DFT results

Crystal	Case	Functional	Remark	E_seg at the most stable segregation site, relative to a substitutional site in bulk RuAl (negative if bound) [eV]
Ni substituting for Ru at the Σ5 (310)[001] symmetric tilt grain boundary in RuAl with the CsCl structure	one impurity atom per 0.84 nm²	GGA-PBEsol	not checked against measurements	0.15